Simulation summary

compound & case & method & volume [Å3/atom] \\
\hline
B20 cobalt monosilicide & -1.5% isotropic strain within the (001) plane & PET-MAD-S 1.6 (machine-learned potential) & 10 \\